DFT results

TASK run on an O vacancy near the interface of Al2O3 on GaN(0001), 0.8 Å into the amorphous Al2O3 from interface 1, the Ga face, (0001), of GaN against Al2O3 (remark: one site in one model; shallow levels aren't counted; a lower structure may be missing) finished: equilibrium trap charge state with the Fermi level at E_v of GaN = 2 e, charge state with the lowest formation energy for E_F at the CBM of GaN = 0.00 e
HISS run on V_Ga near the interface of pseudomorphic Al0.5Ga0.5N on GaN(0001), interface 2: N-polar GaN(000-1) in contact with Al0.5Ga0.5N, site 6.0 Å into Al0.5Ga0.5N with 4 N neighbours (remark: one site in one model; shallow levels aren't counted; a nearby site is lower; a lower state of another sort isn't counted; the defect moves or rebonds away from this site; includes a wider rearrangement of the stack; a broken-symmetry spin state) finished: equilibrium trap charge state with the Fermi level at E_v of GaN = 4 e, charge state with the lowest formation energy for E_F at the CBM of GaN = -3 e
r2SCAN meta-GGA run on dangling bond of N3≡Ga• type near the GaN(1-100)/SiO2 interface, located in GaN, interface 1 at a distance of 0.6 Å (remark: one site in one model; shallow levels aren't counted) finished: equilibrium trap charge state with the Fermi level at E_v of GaN = 1 e, charge state with the lowest formation energy for E_F at the CBM of GaN = 0.00 e
TASK run on near-interface Ga dangling bond with three N back-bonds at Si3N4 on both polar faces of GaN, Ga-face GaN(0001)/Si3N4, interface no. 1, 0.6 Å on the GaN side (remark: one site in one model; shallow levels aren't counted) finished: equilibrium trap charge state with the Fermi level at E_v of GaN = 1 e, charge state with the lowest formation energy for E_F at the CBM of GaN = -1 e
TASK run on interstitial hydrogen close to the interface between pseudomorphic Al0.25Ga0.75N and GaN(0001), Al0.25Ga0.75N/GaN(000-1) (N face) interface 2, 2.5 Å into the GaN, 1 N bonded at q = +1, 3 Ga bonded at q = -1 (remark: one site in one model; shallow levels aren't counted) finished: equilibrium trap charge state with the Fermi level at E_v of GaN = 1 e, charge state with the lowest formation energy for E_F at the CBM of GaN = -1 e
TASK run on dangling bond on an N atom bonded to three Ga, near the Al2SiO5–GaN(0001) interface, N-face GaN(000-1)/Al2SiO5, interface no. 2, 1.2 Å on the GaN side (remark: one site in one model; shallow levels aren't counted) finished: equilibrium trap charge state with the Fermi level at E_v of GaN = 0.00 e, charge state with the lowest formation energy for E_F at the CBM of GaN = -1 e
HISS run on a Ga dangling bond (backed by three N) near the interface of HfO2 on GaN(0001), 0.7 Å into the GaN from interface 1, the Ga face, (0001), of GaN against HfO2 (remark: one site in one model; shallow levels aren't counted) finished: equilibrium trap charge state with the Fermi level at E_v of GaN = 1 e, charge state with the lowest formation energy for E_F at the CBM of GaN = -1 e